Simulation summary

Q: What does r²SCAN give for intermetallic MgIn14Sn (space group Amm2, No. 38)?
A: The In 5s contribution to N(EF) in states per eV per In atom is 0.13, the In 5p contribution to N(EF) in states per eV per In atom is 0.27, the Sn 5s contribution to N(EF) in states per eV per Sn atom is 0.090 and the Sn 5p contribution to N(EF) in states per eV per Sn atom is 0.47.

Task: estimate the r²SCAN result for HfZr3Co2 (space group Fmm2).
Answer: Hf 5d contribution to N(EF) in states per eV per Hf atom 0.71, Zr 4d contribution to N(EF) in states per eV per Zr atom 0.76 and Co 3d contribution to N(EF) in states per eV per Co atom 0.51

Task: estimate the r²SCAN result for Sc8P3Se4 (space group C2/m, No. 12).
Answer: Sc 3d contribution to N(EF) in states per eV per Sc atom 0.73, P 3p contribution to N(EF) in states per eV per P atom 0.071 and Se 4p contribution to N(EF) in states per eV per Se atom 0.055

Q: What does r²SCAN give for intermetallic V12WSn3 (space group Pmmm, No. 47)?
A: The V 3d contribution to N(EF) in states per eV per V atom is 1.21, the W 5d contribution to N(EF) in states per eV per W atom is 0.32, the Sn 5s contribution to N(EF) in states per eV per Sn atom is 0.016 and the Sn 5p contribution to N(EF) in states per eV per Sn atom is 0.12.

Q: What does r²SCAN give for intermetallic Ca3Zn11 (space group Immm, No. 71)?
A: The Ca 3d contribution to N(EF) in states per eV per Ca atom is 0.53 and the Zn 3d contribution to N(EF) in states per eV per Zn atom is 0.006.

Q: What does r²SCAN give for MnRhPtGa (space group I-4m2)?
A: The Mn 3d contribution to N(EF) in states per eV per Mn atom is 0.078, the Rh 4d contribution to N(EF) in states per eV per Rh atom is 0.23, the Pt 5d contribution to N(EF) in states per eV per Pt atom is 0.11, the Ga 4s contribution to N(EF) in states per eV per Ga atom is 0.010 and the Ga 4p contribution to N(EF) in states per eV per Ga atom is 0.13.

Task: estimate the r²SCAN result for intermetallic CaAu8Al2 (space group C2/m, No. 12).
Answer: Ca 3d contribution to N(EF) in states per eV per Ca atom 0.24, Au 5d contribution to N(EF) in states per eV per Au atom 0.066 and Al 3p contribution to N(EF) in states per eV per Al atom 0.35

Q: What does r²SCAN give for scandium copper silicide (ScCuSi2) (space group Cmcm, No. 63)?
A: The Sc 3d contribution to N(EF) in states per eV per Sc atom is 0.39, the Cu 3d contribution to N(EF) in states per eV per Cu atom is 0.049 and the Si 3p contribution to N(EF) in states per eV per Si atom is 0.14.

Q: What does r²SCAN give for intermetallic SrLaIn (space group P3m1, No. 156)?
A: The Sr 4d contribution to N(EF) in states per eV per Sr atom is 0.10, the La 5d contribution to N(EF) in states per eV per La atom is 0.18, the La 4f contribution to N(EF) in states per eV per La atom is 0.033, the In 5s contribution to N(EF) in states per eV per In atom is 0.008 and the In 5p contribution to N(EF) in states per eV per In atom is 0.24.

Q: What does r²SCAN give for FeTi3S6 (space group R-3)?
A: The Fe 3d contribution to N(EF) in states per eV per Fe atom is 0.62, the Ti 3d contribution to N(EF) in states per eV per Ti atom is 0.79 and the S 3p contribution to N(EF) in states per eV per S atom is 0.062.

Task: estimate the r²SCAN result for CuBeCr4S8 (space group F-43m).
Answer: Cu 3d contribution to N(EF) in states per eV per Cu atom 0.75, Cr 3d contribution to N(EF) in states per eV per Cr atom 0.40 and S 3p contribution to N(EF) in states per eV per S atom 0.46

Task: estimate the r²SCAN result for intermetallic TiMo4Al (space group C2/m, No. 12).
Answer: Ti 3d contribution to N(EF) in states per eV per Ti atom 0.66, Mo 4d contribution to N(EF) in states per eV per Mo atom 0.77 and Al 3p contribution to N(EF) in states per eV per Al atom 0.33

Task: estimate the r²SCAN result for Sc4PbC2S (space group P-6m2, No. 187).
Answer: Sc 3d contribution to N(EF) in states per eV per Sc atom 0.27, Pb 6s contribution to N(EF) in states per eV per Pb atom 0.026, Pb 6p contribution to N(EF) in states per eV per Pb atom 0.29, C 2p contribution to N(EF) in states per eV per C atom 0.017 and S 3p contribution to N(EF) in states per eV per S atom 0.018

Task: estimate the r²SCAN result for platinum copper boride (Pt6Cu5B) (space group Immm, No. 71).
Answer: Pt 5d contribution to N(EF) in states per eV per Pt atom 0.50, Cu 3d contribution to N(EF) in states per eV per Cu atom 0.24 and B 2p contribution to N(EF) in states per eV per B atom 0.21

Task: estimate the r²SCAN result for yttrium magnesium germanide (YMg2Ge) (space group P4/mmm, No. 123).
Answer: Y 4d contribution to N(EF) in states per eV per Y atom 0.73, Ge 4s contribution to N(EF) in states per eV per Ge atom 0.016 and Ge 4p contribution to N(EF) in states per eV per Ge atom 0.15

Task: estimate the r2SCAN+rVV10 result for Rb4AuO (space group Cmcm).
Answer: Au 5d contribution to N(EF) in states per eV per Au atom 0.002 and O 2p contribution to N(EF) in states per eV per O atom 0.057

Task: estimate the r²SCAN result for nickel telluride (Ni5Te) (space group P-62m, No. 189).
Answer: Ni 3d contribution to N(EF) in states per eV per Ni atom 0.97, Te 5s contribution to N(EF) in states per eV per Te atom 0.10 and Te 5p contribution to N(EF) in states per eV per Te atom 0.24

Q: What does r²SCAN give for intermetallic Fe2RhPt6 (space group C2/m, No. 12)?
A: The Fe 3d contribution to N(EF) in states per eV per Fe atom is 0.72, the Rh 4d contribution to N(EF) in states per eV per Rh atom is 1.03 and the Pt 5d contribution to N(EF) in states per eV per Pt atom is 0.67.

Q: What does r²SCAN give for strontium palladium americium oxide (Sr2PdAmO6) (space group P21/c, No. 14)?
A: The Sr 4d contribution to N(EF) in states per eV per Sr atom is 0.001, the Pd 4d contribution to N(EF) in states per eV per Pd atom is 0.055, the Am 6d contribution to N(EF) in states per eV per Am atom is 0.002, the Am 5f contribution to N(EF) in states per eV per Am atom is 0.20 and the O 2p contribution to N(EF) in states per eV per O atom is 0.014.

Task: estimate the r2SCAN+rVV10 result for Sn3AsS6 (space group P21/m, No. 11).
Answer: Sn 5s contribution to N(EF) in states per eV per Sn atom 0.19, Sn 5p contribution to N(EF) in states per eV per Sn atom 0.061, As 4s contribution to N(EF) in states per eV per As atom 0.027, As 4p contribution to N(EF) in states per eV per As atom 0.12 and S 3p contribution to N(EF) in states per eV per S atom 0.21

Q: What does r²SCAN give for barium copper indium germanide (Ba2Cu4InGe3) (space group P-4m2, No. 115)?
A: The Ba 5d contribution to N(EF) in states per eV per Ba atom is 0.53, the Cu 3d contribution to N(EF) in states per eV per Cu atom is 0.16, the In 5s contribution to N(EF) in states per eV per In atom is 0.078, the In 5p contribution to N(EF) in states per eV per In atom is 0.58, the Ge 4s contribution to N(EF) in states per eV per Ge atom is 0.042 and the Ge 4p contribution to N(EF) in states per eV per Ge atom is 0.63.

Task: estimate the r²SCAN result for Sc5Pd3 (space group P63/mcm).
Answer: Sc 3d contribution to N(EF) in states per eV per Sc atom 0.99 and Pd 4d contribution to N(EF) in states per eV per Pd atom 0.12

Q: What does r²SCAN give for magnesium iron nickel boride (Mg2FeNi5B2) (space group P4/mbm, No. 127)?
A: The Fe 3d contribution to N(EF) in states per eV per Fe atom is 0.57, the Ni 3d contribution to N(EF) in states per eV per Ni atom is 0.55 and the B 2p contribution to N(EF) in states per eV per B atom is 0.26.

Task: estimate the r²SCAN result for ordered CuSe0.5S0.5 (space group I-42d, No. 122).
Answer: Cu 3d contribution to N(EF) in states per eV per Cu atom 0.59, Se 4p contribution to N(EF) in states per eV per Se atom 1.12 and S 3p contribution to N(EF) in states per eV per S atom 0.83